{"formula": "amorphous Ta2O5 with 4.7 OH/nm²", "case": "reaction O-[C5H13O2Si]* + Hf(NMe2)4 → O-Hf(NMe2)3* + [C5H13O2Si]NMe2 (Hf(NMe2)4 = tetrakis(dimethylamido)hafnium) at a full inhibitor layer of trimethoxy(propyl)silane (bound by Si(nPr)(OMe)3 + H* → SiC5H13O2* + CH4O; 1.6 per nm²), cell footprint 1.27 nm²", "xc": "rev-vdW-DF2//r2SCAN+rVV10", "remark": "not checked against measurements; one patch of a glass that a learned potential made; other bonds change too; the separated products may be too high; the slab has a lower form", "energy of the separated products relative to the separated reactants [eV]": 0.07}
{"formula": "amorphous Al2O3 with 7.2 OH/nm²", "case": "reaction MoCl5 → MoCl4* + Cl* at a full inhibitor layer of methanesulfonic acid (bound by MeSO3H + OH* → CH3SO3* + H2O; 3.6 per nm²), less one molecule per cell,, cell footprint 1.11 nm²", "xc": "optB88-vdW//r2SCAN+rVV10", "remark": "not checked against measurements; one patch of a glass that a learned potential made; the slab has a lower form", "reaction energy from the separated reactants to the adsorbed products [eV]": -1.55}
{"formula": "CH2N(a) → CH2(a) + N(a) on the Cu(111) facet", "xc": "RPBE//rev-vdW-DF2", "remark": "not checked against measurements", "reaction energy E_rxn, non-interacting separate adsorbates [eV]": 2.02}
{"formula": "H–Si(110) (every top-layer Si singly H-terminated)", "case": "reaction aniline → NHPh* + H* (by N-H scission, opening one of the surface's Si-Si bonds), cell footprint 1.25 nm²", "xc": "optB88-vdW//r2SCAN+rVV10", "remark": "not checked against measurements", "reaction energy from the separated reactants to the adsorbed products [eV]": -0.26}
{"formula": "bare (0001) face of ruthenium", "case": "reaction MoO2Cl2 → MoO2Cl* + Cl* at a full inhibitor layer of 3-hexyne (bound by hexyne → C6H9* + ½ H2; 3.2 per nm²), cell footprint 1.57 nm²", "xc": "rev-vdW-DF2//r2SCAN+rVV10", "remark": "not checked against measurements", "reaction energy from the separated reactants to the adsorbed products [eV]": 0.29}
{"formula": "non-crystalline Hf2Si2O5N2", "case": "reaction Si-O + HF → Si-F + H-O of one molecule with one Si-O bond, at one 1.64 Å bond picked for a low transition state and for a low product, with the attacked Si bonded to 3 O and 1 N, and the leaving O to 1 Si and 2 Hf at angles of 90° and 138° to the bond", "xc": "PBE0-D3(BJ) on r2SCAN+rVV10 geometries", "remark": "the same calculation in r2SCAN+rVV10 missed its lab check on reaction energies; a learned potential made the glass; other bonds change too; the search is unsure in glasses with a metal; the attacked bond doesn't fully break", "energy change on reaction, starting from the free gas and the gas-free glass (negative when favoured) [eV]": -0.83}
{"formula": "otherwise H-covered 4H-SiC(000-1) with bilayer steps", "case": "reaction SiF4(g) → SiF3* + F* (dissociative adsorption; SiF3 goes to the C atom and F to the Si atom) at an atom of a step's edge and a top atom bonded to it (bare Si and bare C), 2.62 nm² cell", "xc": "RPBE//r2SCAN+rVV10", "remark": "not checked against measurements", "ΔE_rxn from the separated reactants to the product [eV]": -2.53}
{"formula": "CH3NH2* → CH3* + NH2* on the Si-terminated TiSi(210) surface (b < c < a)", "xc": "rev-vdW-DF2", "remark": "not checked against measurements", "reaction energy E_rxn, non-interacting separate adsorbates [eV]": 0.00}